When F on O's site next to Zr on Al's site in α-Al2O3 (R-3c) (charge -1, spin 1/2, about C1 symmetry, nucleus: Al with 1 F at 1.73 Å and 5 O at 1.88 to 1.98 Å, 3.1 Å from the atom with the most spin) is calculated with r2SCAN on HSE06 geometries, the ²⁷Al CQ is -7.01 MHz and the net unpaired spin inside the atomic Voronoi polyhedron is 0.042 electrons.
We ran DD-PBE0 on HSE06 geometries on the Hf-Zr pair (Hf_Al–Zr_Al) in wurtzite aluminium nitride (charge -1, spin 1/2, about Cs symmetry, nucleus: Al with 4 N at 1.85 to 1.90 Å, 4.12 Å from the atom with the most spin, mean of 2 alike) and found that its ²⁷Al CQ is -1.90 MHz and its net unpaired spin inside the atomic Voronoi polyhedron is 0.031 electrons.